Formula, Symmetry, Case, Theory, Elastic Debye temperature [K]
CoPdPt6Si2Ge2, "Pm, monoclinic", 1/1 superlattice, PET-OMat-S (machine-learned potential), 204.2
ZrScAl, "P3m1, trigonal", 2/2 superlattice, MACE-MPA-0 (machine-learned potential), 414.9
CaCe3S4, "Cmmm, orthorhombic", -, PET-OMat-S (machine-learned potential), 326.4
Ga4PN2Sb, "I-4, tetragonal", -, MACE-MPA-0 (machine-learned potential), 305.6
TiCo2CuGa2, "Amm2, orthorhombic", -, PET-OMat-S (machine-learned potential), 303.2
ordered ZrSi0.5Ge0.5, "Pmc21, orthorhombic", 1/1 superlattice, PET-MAD-S 1.6 (machine-learned potential), 431.8
ZrSnSe2S2, "C2, monoclinic", 1/1 superlattice, PET-OMat-S (machine-learned potential), 133.7
CrW3, "Immm, orthorhombic", -, SevenNet-0 (machine-learned potential), 219.7
Nb6InSn, "Pm-3, cubic", 1/1 superlattice, SevenNet-l3i5 (machine-learned potential), 279.1
VWB4, "Pmma, orthorhombic", 2/2 superlattice, DFT (PBEsol), 740.3
ordered NbAl0.5Ga0.5, "I-4m2, tetragonal", 1/1 superlattice, PET-OMat-S (machine-learned potential), 412.1
NdPt2SiGe, "I4mm, tetragonal", 1/1 superlattice, MACE-MPA-0 (machine-learned potential), 217.6
HfZrCN, P-6m2, 2 + 2 superlattice, PET-OMat-S (machine-learned potential), 552.7
V3Mo3Si2, "R-3, rhombohedral", 2/2 superlattice, DFT (PBEsol), 589.9
Cs2Zn2AsP, P-6m2, 1 + 1 superlattice, PET-OMAD-S (machine-learned potential), 237.7
TiCo2AsP, "P3m1, trigonal", 1/1 superlattice, SevenNet-l3i5 (machine-learned potential), 346.5
Pt2Mo-type VNi2, "Immm, orthorhombic", -, HSE06 hybrid DFT, 490.2
MoPt2-type VPt2, -, -, HSE06 hybrid DFT, 366.4
Ca2Pb2AsP, "P4mm, tetragonal", -, HSE06 hybrid DFT, 213.9
BaCa2Zn2CdIn, "R3m, rhombohedral", 1/1 superlattice, PET-MAD-S 1.6 (machine-learned potential), 200.0
SnGeS4, I-4, 1 + 1 superlattice, r2SCAN meta-GGA, 206.6
ZrTiNb4Cd2, "P-4m2, tetragonal", 1/1 superlattice, SevenNet-l3i5 (machine-learned potential), 217.2
LiTaO2, "P63/mmc, hexagonal", -, DFT (PBEsol), 538.8
ScCoB2, "Amm2, orthorhombic", -, MACE-MPA-0 (machine-learned potential), 564.1